First-principles data

1. Zr2PtPdCu2In2 (P-4m2, No. 115), neutral Zr-on-Pt antisite, 32-atom supercell, referenced to the pure elements: PET-OMat-S (machine-learned potential) energy of formation 3.20 eV
2. MgIrPtZn (F-43m), Pd substituting for Pt, 1 in 8: MACE-MPA-0 (machine-learned potential) substitution energy E_sub 0.11 eV
3. intermetallic Fe2Pd3Ni (C2/m, No. 12): PBEsol+DMFT largest persistent d-electron local moment in the paramagnet 2.816 Bohr magnetons, largest instantaneous d-shell magnetic moment 2.954 Bohr magnetons
4. Ti3Rh3Pt3Cu2Pd (P-1, No. 2): PET-OMat-S (machine-learned potential) speed of sound (shear waves, polycrystal) 2.851 km s⁻¹, elastic Debye temperature θD 389.5 K